Formula; Symmetry; Method; Result
MnFe3; Pm-3n; r2SCAN, with independent particles; "film extinction coefficient at 193 nm 2.01; film RI at 193 nm 1.03"
MoO(PO4); P4/n; r2SCAN+U+rVV10, with HSE06's ε∞; static relative permittivity 8.3